Simulation summary

[HSEsol] scandium indium aluminum nitride (Sc₃InAl₂N₆) (space group Cm), +1.5% biaxial strain in the (001) plane, other dimensions held: theoretical bandgap energy = 2.27 eV
[r²SCAN+rVV10] TiSn₂S₃Se₃ (space group P3m1), +0.8% biaxial strain in the (0001) plane: hole effective mass mh* harmonically averaged over directions = 0.735 mₑ
[PET-OMat-S (machine-learned potential)] MnSnTa2O8 (space group C2/m), +2.4% biaxial strain in the (100) plane: volume per atom = 15.5 Å3/atom
[PBE] Ge₂InTaO₆ (space group P4/mmm) (remark: doubtful): hole effective mass mh* harmonically averaged over directions = 1.812 mₑ
[r²SCAN] B1 PbSe: hole effective mass mh* harmonically averaged over directions = 0.137 mₑ, melting point = 1322 K; vs experimental value: hole mass = 0.34 m_e (weighted average), melting point = 1355 K
[PBEsol+D3] ordered Ge₀.₅Sn₀.₅I₂, freestanding sheet, -1.5% biaxial strain in its plane (remark: doubtful): hole effective mass mh* harmonically averaged over directions = 1.330 mₑ
[PET-OMat-S+D3(BJ) (machine-learned potential)] ordered CdSe₀.₂Te₀.₈ (space group I4̄): bulk elastic modulus = 42 GPa
[mBJ] ordered AlP₀.₅As₀.₅ (space group P3m1), +1.2% shear strain between [1-100] and [0001]: theoretical bandgap energy = 2.36 eV